Simulation summary

1. tetragonal BaSrZrTiN$_{4}$ (P4mm), (110) face: r2SCAN γ$_{surf}$ 1.31 J/m2
2. BeInAl2AsSe4 (P1): r2SCAN shear modulus μ 29 GPa, Young's modulus of elasticity 71 GPa